{"formula": "aqueous [SbF(OH)5]⁻", "case": "octahedral, singlet", "xc": "B3LYP-D4/C-PCM with no outer waters", "O–H bond length for the most positively charged H [Å]": 0.971, "vibrational zero-point energy [kJ/mol]": 177.5, "number of atoms directly bonded to the antimony atom": 6}
{"formula": "[Zn(OH)(H2O)5]+ in water", "case": "six-coordinate octahedral, total spin 0", "xc": "B3LYP-D4/C-PCM with no outer waters", "O–H bond length for the most positively charged H [Å]": 0.971, "vibrational zero-point energy [kJ/mol]": 347.7, "number of atoms directly bonded to the zinc atom": 6}
{"formula": "aqueous [Ba(C6H4O2)(H2O)8]", "case": "distorted bicapped square antiprismatic, singlet, ligand bound by 2 phenolic O; ligand, in any protonation state: catecholate", "xc": "B3LYP-D4/C-PCM with no outer waters", "O–H bond length for the most positively charged H [Å]": 0.970, "vibrational zero-point energy [kJ/mol]": 720.5, "number of atoms directly bonded to the barium atom": 10.0}
{"formula": "aqueous [Si(C2H4NO2)(OH)3]", "case": "trigonal bipyramidal, singlet, ligand bound by 1 O on N and 1 carbonyl O, protonated at amide N; ligand, in any protonation state: acetohydroxamate", "xc": "B3LYP-D4/C-PCM with no outer waters", "O–H bond length for the most positively charged H [Å]": 0.969, "vibrational zero-point energy [kJ/mol]": 295.7, "number of atoms directly bonded to the silicon atom": 5}
{"formula": "[Fe(C6H5O7)(H2O)3]⁻ dissolved in water", "case": "octahedral, quintet, ligand bound by 1 alcohol OH and 2 carboxyl O, protonated at coordinated alcohol O; ligand, in any protonation state: citrate", "xc": "B3LYP-D4/C-PCM with no outer waters", "O–H bond length for the most positively charged H [Å]": 0.971, "vibrational zero-point energy [kJ/mol]": 498.5, "number of atoms directly bonded to the iron atom": 6}
{"formula": "aqueous [RuO(HO2)2(O2)(H2O)]", "case": "trigonal bipyramidal, triplet, ligand bound by 3 O, protonated at O ×2; ligand, in any protonation state: peroxide", "xc": "B3LYP-D4/C-PCM with no outer waters", "remark": "a ligand is largely a radical, so the oxidation state is only formal", "O–H bond length for the most positively charged H [Å]": 0.978, "vibrational zero-point energy [kJ/mol]": 180.0, "number of atoms directly bonded to the ruthenium atom": 5}